DFT results

BEEF-vdW run on Cu2HgSiO4 in Pmn21 finished: E_f = -1.20 eV per atom
MACE-MPA-0 (machine-learned potential) run on Y4PdAu2Zn in #166 finished: E_f = -0.75 eV per atom
HSE06 hybrid DFT run on WTiSn2S8 in C2/m (remark: doubtful: it includes the strain energy of another functional's geometry) finished: E_f = -0.60 eV per atom
r2SCAN meta-GGA run on MgPb3SnSe5 in #160 finished: E_f = -0.75 eV per atom
MACE-MPA-0 (machine-learned potential) run on Cu3Ag2Zn in #65 (remark: doubtful: it relaxed to a cell whose proportions differ from the given one's by over 8%) finished: E_f = 0.04 eV per atom
mBEEF run on Cr3Co in #223 (remark: doubtful: it includes the strain energy of another functional's geometry) finished: E_f = 0.30 eV per atom
r2SCAN meta-GGA run on Fr3K2AgSbP in #160 finished: E_f = -0.41 eV per atom
SevenNet-l3i5 (machine-learned potential) run on TaCo in Pmma finished: E_f = -0.16 eV per atom